- amorphous InGaZnO₄ cooled from the melt at 270 K/ps, O atom (bonded to 1 In, 1 Ga and 1 Zn; 2.66 Å from the defect) at an O vacancy (charge 0; the missing O was bonded to 2 In and 2 Zn; nearest metals Zn at 1.7 Å, In at 1.9 Å, In at 2.1 Å, Zn at 2.6 Å and Zn at 3.2 Å): LAK on r2SCAN geometries (remark: such values missed their lab check; a learned potential made the glass) C_Q(¹⁷O) 4.84 MHz
- amorphous InZnO_x (In/Zn = 1/1), O atom (bonded to 4 Zn; 3.24 Å from the defect) at interstitial H (charge +1; as a hydroxyl; nearest metals Zn at 2.3 Å, Zn at 2.5 Å, In at 2.6 Å, Zn at 2.9 Å and In at 2.9 Å): HSE06 on r2SCAN geometries (remark: such values missed their lab check; a learned potential made the glass; the sign means little, as η is near 1) C_Q(¹⁷O) 2.02 MHz